Computed values

Calculations on Ga<sub>4</sub>InAu<sub>3</sub>Ca<sub>2</sub> in P-4m2, #115 with vdW-DF2 yield an electronic DOS in a window of about ±0.4 eV centered on the Fermi energy of 0.412 states/eV per atom. With DFT-HSE06, we obtain for Pb on the Ge site (next to 1 Ge and 4 Rh) in Rh<sub>3</sub>IrY<sub>2</sub>Ge<sub>4</sub> in C222, #21 (1/12 substitution) an electronic DOS in a window of about ±0.4 eV centered on the Fermi energy of 0.301 states/eV per atom. Calculations on P on the C site in α-titanium aluminum carbide 312 (1/16 substitution) with DFT-r2SCAN yield an electronic DOS in a window of about ±0.4 eV centered on the Fermi energy of 0.311 states/eV per atom. With r²SCAN+D3(BJ)-ATM+SOC, we obtain for a neutral Pd-on-Pt antisite in La4PtPd3 in Pmm2 (32-atom cell) an electronic DOS in a window of about ±0.4 eV centered on the Fermi energy of 0.743 states/eV per atom. Calculations on Ge2Te3 in P-31m with DFT-HSE06 yield an electronic DOS in a window of about ±0.4 eV centered on the Fermi energy of 0.295 states/eV per atom. With DFT-HSE06, we obtain for a neutral O-site vacancy in Y<sub>2</sub>La<sub>2</sub>O in P4/mmm, #123 (30-atom supercell) an electronic DOS in a window of about ±0.4 eV centered on the Fermi energy of 0.805 states/eV per atom. Calculations on Zn on the Co site in Cu<sub>7</sub>Co in P4/mmm, #123 (1/4 substitution) with DFT-PBEsol yield an electronic DOS in a window of about ±0.4 eV centered on the Fermi energy of 0.584 states/eV per atom, a DOS spin polarization near E<sub>F</sub> of -42.32 %, a total magnetic moment per cell of 2.933 μ_B and a maximum atom-resolved spin moment of 1.116 μ_B. Calculations on a neutral Ga-site vacancy in Al<sub>2</sub>GaPt<sub>4</sub>Y in R-3m, #166 (32-atom supercell) with DFT-HSE06 yield an electronic DOS in a window of about ±0.4 eV centered on the Fermi energy of 0.284 states/eV per atom. Calculations on Ge on the Sn site (site 2 of 3) in Sn<sub>4</sub>Zn<sub>3</sub>AgCa<sub>2</sub> in C222, #21 (1/12 substitution) with DFT (LDA) yield an electronic DOS in a window of about ±0.4 eV centered on the Fermi energy of 0.242 states/eV per atom. Calculations on Pd<sub>4</sub>Ge in Cmmm, #65 with DFT (LDA) yield an electronic DOS in a window of about ±0.4 eV centered on the Fermi energy of 0.508 states/eV per atom. Calculations on Br substituting for W in WAlO4 in Cmmm (1 in 4) with rev-vdW-DF2 (remark: doubtful: the average over energy may be far from the value at the Fermi level itself, and can even change the other way) yield an electronic DOS in a window of about ±0.4 eV centered on the Fermi energy of 0.220 states/eV per atom. Calculations on Ti on the vanadium site in Pd<sub>6</sub>VTa in P4/mmm, #123 (1/4 substitution) with HSEsol yield an electronic DOS in a window of about ±0.4 eV centered on the Fermi energy of 0.303 states/eV per atom, a total magnetic moment per cell of 7.804 μ_B and a maximum atom-resolved spin moment of 2.365 μ_B. With r²SCAN+SOC, we obtain for Au substituting for Ir in TiIr2Al8 in Immm (1 in 6) an electronic DOS in a window of about ±0.4 eV centered on the Fermi energy of 0.234 states/eV per atom. With DFT-PBEsol, we obtain for MgGd3O in R-3m an electronic DOS in a window of about ±0.4 eV centered on the Fermi energy of 1.217 states/eV per atom and a maximum atom-resolved spin moment of 6.967 μ_B. With DFT-PBEsol, we obtain for Mg substituting for Ti in D022 TiAl3 in I4/mmm (20% Mg) an electronic DOS in a window of about ±0.4 eV centered on the Fermi energy of 0.401 states/eV per atom. With DFT-r2SCAN, we obtain for Nb on the Sc site in ZnAu<sub>2</sub>Sc in Fm-3m, #225 (25% Nb doping) an electronic DOS in a window of about ±0.4 eV centered on the Fermi energy of 0.455 states/eV per atom. Calculations on Sn<sub>2</sub>Au<sub>2</sub>CuAg in Cmme, #67 with BEEF-vdW yield an electronic DOS in a window of about ±0.4 eV centered on the Fermi energy of 0.325 states/eV per atom. Calculations on the neutral C self-interstitial in Ga<sub>2</sub>Ti<sub>6</sub>C in P4/mmm, #123 (36-atom supercell) with r²SCAN+D3(BJ)-ATM yield an electronic DOS in a window of about ±0.4 eV centered on the Fermi energy of 0.812 states/eV per atom. Calculations on Pt on the Ge site in Cu<sub>2</sub>GeS<sub>3</sub> (copper germanium sulfide) in Imm2, #44 (1/5 substitution) with HSE12s yield an electronic DOS in a window of about ±0.4 eV centered on the Fermi energy of 0.099 states/eV per atom. With DFT-HSE06, we obtain for Co on the Rh site (site 2 of 2) in RhNb in Pmma, #51 (1/12 substitution) an electronic DOS in a window of about ±0.4 eV centered on the Fermi energy of 0.720 states/eV per atom. With DFT-PBEsol, we obtain for Mn substituting for Al in Ti2AlC MAX phase in P63/mmc (12.5% Mn) an electronic DOS in a window of about ±0.4 eV centered on the Fermi energy of 0.504 states/eV per atom, a DOS spin polarization near E<sub>F</sub> of -1.43 %, a total magnetic moment per cell of 3.944 μ_B and a maximum atom-resolved spin moment of 3.650 μ_B. Calculations on Al on the Ge site in ZnPdYGe<sub>2</sub> in I-4m2, #119 (1/10 substitution) with DFT-HSE06 yield an electronic DOS in a window of about ±0.4 eV centered on the Fermi energy of 0.188 states/eV per atom. Calculations on Ba on the La site in AuNi<sub>2</sub>La<sub>2</sub> in Cmmm, #65 (12.5% Ba doping) with DFT-r2SCAN yield an electronic DOS in a window of about ±0.4 eV centered on the Fermi energy of 0.748 states/eV per atom. Calculations on the (11-20) facet of ScS (scandium monosulfide) in P6<sub>3</sub>/mmc, #194 (7.2 Å thick film) with DFT (LDA) yield an electronic DOS in a window of about ±0.4 eV centered on the Fermi energy of 0.724 states/eV per atom. Calculations on Mn substituting for Ti in TiFe4Au in F-43m (1 in 4) with MS-B86bl (remark: doubtful) yield an electronic DOS in a window of about ±0.4 eV centered on the Fermi energy of 0.781 states/eV per atom, a DOS spin polarization near E<sub>F</sub> of -41.96 %, a total magnetic moment per cell of 40.8 μ_B and a maximum atom-resolved spin moment of 3.889 μ_B. With DFT-HSE06, we obtain for Bi on the Y site (site 2 of 2) in SnY<sub>3</sub>Te<sub>2</sub> in C2/m, #12 (1/15 substitution) an electronic DOS in a window of about ±0.4 eV centered on the Fermi energy of 0.291 states/eV per atom. With DFT-PBEsol, we obtain for Ni<sub>4</sub>Co<sub>2</sub>Hf<sub>3</sub>Si<sub>6</sub> in C2/m, #12 an electronic DOS in a window of about ±0.4 eV centered on the Fermi energy of 0.619 states/eV per atom, a DOS spin polarization near E<sub>F</sub> of -4.04 % and a maximum atom-resolved spin moment of 0.362 μ_B. With r²SCAN+SOC, we obtain for Hf on the Nb site (site 2 of 3) in Nb<sub>5</sub>ZrC<sub>5</sub> in P-1, #2 (1/15 substitution) an electronic DOS in a window of about ±0.4 eV centered on the Fermi energy of 0.351 states/eV per atom. With DFT-HSE06, we obtain for Pt5Pd in P4/mmm an electronic DOS in a window of about ±0.4 eV centered on the Fermi energy of 1.235 states/eV per atom. With BEEF-vdW, we obtain for GaTa<sub>4</sub>Te<sub>4</sub>Se<sub>4</sub> in F-43m, #216 an electronic DOS in a window of about ±0.4 eV centered on the Fermi energy of 0.598 states/eV per atom. Calculations on a neutral Mg-site vacancy (10-fold site) in Mg<sub>17</sub>Ba<sub>2</sub> in R-3m, #166 (38-atom supercell) with DFT-HSE06 yield an electronic DOS in a window of about ±0.4 eV centered on the Fermi energy of 0.471 states/eV per atom. Calculations on Ca2Au3Zn4Sn in C222 with DFT-HSE06 yield an electronic DOS in a window of about ±0.4 eV centered on the Fermi energy of 0.344 states/eV per atom.